DFT results

r2SCAN+rVV10 run on free-standing (210) slab of antipolar orthorhombic (Pbca) HfO2 with 3 cation layers, pristine surface, indexed using lattice parameters 10.0, 5.2 and 5.0 Å (remark: not checked against measurements; it may have no barrier to the lower form; only metastable) finished: surface stress τ transverse to the 5.04 Å unit-cell edge (τ > 0 tensile) = 3.14 N/m, absolute value of the shear surface stress τ_xy with x parallel to the 5.04 Å lattice vector = 0.07 N/m